Calculated properties

We ran DFT-PBEsol on ordered TiTa1.5Nb0.5Mn3 (I4mm) and found that its mass density is 10.89 g/cm3, its nearest-neighbor distance averaged over all atoms is 2.591 Å, its a-axis lattice constant is 4.244 Å, its c-axis length is 17.96 Å, its mean bond length at the Nb site for 8-fold coordination is 2.602 Å and its mean bond length at the Ta site for 8-fold coordination is 2.603 Å.

We ran DFT-r2SCAN on a substitutional fluorine impurity at the oxygen site (site 1 of 11) in Magnéli phase Ti6O11 (1 of 22 replaced) and found that its density of states within about 0.4 eV of the Fermi energy is 0.420 states/eV per atom, its spin polarisation near the Fermi level is 63.70 %, its total magnetic moment per cell is 5 μB and its highest spin moment of any atom is 0.482 μB.

When ZnC (P-3m1) is calculated with DFT (LDA), the density of states within about 0.4 eV of the Fermi energy is 0.131 states/eV per atom.

We ran DFT-r2SCAN on the (100) facet of lanthanum platinum borocarbide (LaPt2B2C) (I4/mmm) (9.6 Å thin film) and found that its specific surface energy is 1.80 J m⁻².

When a substitutional aluminum impurity at the germanium site in ZrGeSiN4 (I212121) (1 of 4 replaced) is calculated with DFT (LDA) (remark: doubtful: the moment doesn't fit the electron count, so bands are partly filled on this k-mesh), the total magnetic moment per cell is 0.836 μB and the highest spin moment of any atom is 0.230 μB.

When a substitutional tellurium impurity at the sulfur site in palladium sulfide Pd3S (Cmcm) (x_Te = 25%) is calculated with DFT-r2SCAN, the a-axis lattice constant is 7.587 Å, the b is 5.484 Å, the c-axis length is 6.282 Å, the average distance from the impurity site to the 6 nearest atoms is 2.538 Å and the change in cell volume per atom is 3.525 %.

When the (100) facet of calcium lanthanum nitride Ca5LaN4 (C2/m) (7.6 Å thin film) is calculated with r2SCAN+SOC, the theoretical E_gap is 0.00 eV.

We ran rVV10 on ordered WTe2.5Se0.5 (P1) and found that its V/N is 26.3 Å³ per atom.

When the (10-11) surface of Au2Ag3 (R-3m) (9.9 Å film) is calculated with DFT-r2SCAN, the specific surface energy is 1.05 J m⁻².

We ran DFT-HSE06 on the intermetallic Au2AgZn4 (0001) surface (R-3m) (13.8 Å thin film) (remark: doubtful: it includes the strain energy of another functional's geometry) and found that its specific surface energy is 0.85 J m⁻².

When the intermetallic Ti4NiAl7 (001) surface (Immm) (6.0 Å thin film) is calculated with HSEsol, the WF is 4.45 eV.

We ran PET-OMat-S (machine-learned potential) on the (100) facet of aluminum manganese tungsten oxide Al2MnWO8 (Cmmm) (9.3 Å thin film) and found that its specific surface energy is 1.66 J m⁻².

When intermetallic MgLaCu2Al (I-4m2) is calculated with DFT-PBEsol, the compression modulus is 75 GPa.

When the intermetallic Y3Au4Ga2 (010) surface (C2/m) (9.0 Å thin film) is calculated with DFT-HSE06, the theoretical E_gap is 0.00 eV.

When the (001) facet of calcium chromium oxide CaCrO3 (Pnma) (5.2 Å thin film) is calculated with r2SCAN+rVV10 (remark: not the ground state), the E_vac − E_CBM is 4.65 eV.

When a (10-10) film of intermetallic SrLaIn (slab thickness of about 10 Å) is calculated with r2SCAN+SOC, the theoretical E_gap is 0.00 eV.